Calculated properties

Within PBEsol, O_{i}⁰ in cubic dititanium carbide (simulation box of 24 atoms) is found to have an electronic DOS in a window of about ±0.4 eV centered on the Fermi energy of 0.508 states/eV per atom. Within PBE+rVV10L, a neutral Mo vacancy (site 1 of 2) in MoN [P63/mmc] (32-atom cell) is found to have an electronic DOS in a window of about ±0.4 eV centered on the Fermi energy of 0.376 states/eV per atom. A (100)-cut slab of germanium telluride (GeTe) (thickness ~12 Å, Cd replacing the outermost Ge atoms) was studied in PBEsol, where its electron work function equals 4.60 eV. Within r2SCAN, a (110) slab of aluminum antimonide (AlSb) [F-43m, cubic] (slab thickness = 4.4 Å) is found to have an E_vac − E_CBM of 3.69 eV. Experimentally, it has an electron affinity of 3.65 eV (single crystal, (110) face, photoelectric threshold minus gap). Within MACE-MPA-0 (machine-learned potential), O_{i}⁰ in MgSi2 [R-3m, rhombohedral] (Mg-rich case, periodic cell with 48 atoms) is found to have a formation energy of -4.41 eV. Within PBEsol, O_{F} in alpha-iron(III) fluoride (sublattice concentration 1/24) (remark: not the ground state; doubtful: the moment doesn't fit the electron count, so bands are partly filled on this k-mesh) is found to have a M_tot per cell of 32.89 Bohr magnetons and a highest spin moment of any atom of 4.176 Bohr magnetons. A (111) slab of cesium tin(IV) chloride (Cs2SnCl6) [Fm-3m, cubic] (slab thickness = 17.3 Å) was studied in rSCAN, where its E_vac − E_CBM equals 3.95 eV. Within HSE06@PBE, hexagonal cadmium sulphide is found to have a calculated widest band gap in the vicinity of the Fermi level of 2.178 eV and a calculated occupied-unoccupied gap of 2.178 eV. As measured, it has a band gap of 2.4 eV (greenockite). The (110) surface of W2Cr5 [C2/m] (4.0 Å film) was studied in PBE (remark: doubtful: it includes the strain energy of another functional's geometry), where its surface energy γ equals 3.20 J/m^2. Within LDA, Vac_{S}⁰ (next to 3 Ta) in TaMoS4 [P-6m2, hexagonal] (simulation box of 24 atoms) is found to have an electronic DOS in a window of about ±0.4 eV centered on the Fermi energy of 0.256 states/eV per atom. A (110) slab of Cu2HgZn [Pmmm, orthorhombic] (slab thickness = 8.6 Å) was studied in PBEsol, where its electronic DOS in a window of about ±0.2 eV centered on the Fermi energy equals 0.344 states/eV per atom. Rb2SnBr2Cl4 [I4/mmm, tetragonal] was studied in PBE+D3(BJ) (remark: doubtful: it includes the strain energy of another functional's geometry), where its ΔH_mix relative to Rb2SnBr6 (Fm-3m) and Rb2SnCl6 (Fm-3m) equals 3.738 meV per atom. Within r2SCAN+D3(BJ), MgCd2ZnTeSe3 [P1, triclinic] is found to have a V/N of 27.6 Å³/atom. Within r2SCAN, CuAu-ordered Ga2AsP is found to have a V/N of 21.7 Å³/atom. Within optB86b-vdW, a (010) slab of platinum digermanide (PtGe2) [Pnnm, orthorhombic] (slab thickness = 6.2 Å) is found to have an electronic DOS in a window of about ±0.2 eV centered on the Fermi energy of 0.531 states/eV per atom. Nb2CN [R-3m, rhombohedral] was studied in PBEsol, where its lattice parameter a equals 3.124 Å, its cell length c equals 15.31 Å, its density ρ equals 8.153 g/cm^3, its avg. NN distance rNN equals 2.185 Å and its closest atom–atom distance equals 2.159 Å.